Calculated properties

formula; space group; system; functional; remark; result
a-In–Ga–Zn–O with cation ratio In:Ga:Zn = 2:3:1; -; "Ga atom (neighbours O at 1.82, 1.83 and 1.83 Å; H at 1.64 Å; nearest metal Ga at 3.14 Å; 1.64 Å from the defect) at an O vacancy holding two H (charge +2; as one H on metal and a hydroxyl; the missing O was bonded to 1 In and 2 Ga; nearest metals Ga at 1.9 Å, In at 2.1 Å, Ga at 2.5 Å, In at 3.1 Å and Ga at 3.5 Å)"; LAK ΔSCF on r²SCAN geometries; "not checked against measurements; a learned potential made the glass; without the cell's charged background, about 0.2 eV higher per unit of positive charge"; EB(Ga 2p) − ⟨EB(Ga 2p, defect-free film)⟩ 0.01 eV
free-standing β-Ga2O3 (100) slab (C2/m phase) with 6 cation layers; -; indexed on a 12.2 × 3.0 × 5.8 Å cell, 2×1 cell, bare, doped with 2 N for O and 1 O vacancy per 35 Å² cell, dopants in the outermost cation layer; r²SCAN+rVV10; this method missed its lab check; seg. energy w.r.t. film centre (negative = favourable) -0.033 eV per N
C substitution for Si at the Si-terminated NiSi2(111) ∥ N-terminated TiN(111) CSL interface; -; 1 solute per 0.88 nm², 7:12 surface unit cell match, twist angle 10.9°, TiN strain -2.8% and -2.8%; r2SCAN; "not checked against measurements; an idealized interface, with no sites tried inside the TiN; the solute relaxes over 1 Å off that site"; segregation energy from its most stable form, off the lattice sites beside an empty Si site, in bulk NiSi2 (negative if bound) (most stable site) -1.42 eV
Mg (magnesium); P6_3/mmc, hexagonal; cleavage along the (01-12) plane, cleaved between atomic layers spaced 0.63 Å apart; r2SCAN; -; "tensile stress across the cleavage plane when rigidly opened by 0.15 Å 3.48 GPa; tensile stress across the cleavage plane when rigidly opened by 0.3 Å 5.87 GPa; tensile stress across the cleavage plane when rigidly opened by 0.45 Å 7.39 GPa; tensile stress across the cleavage plane when rigidly opened by 0.6 Å 8.21 GPa; tensile stress across the cleavage plane when rigidly opened by 0.8 Å 8.51 GPa; tensile stress across the cleavage plane when rigidly opened by 1.05 Å 7.98 GPa"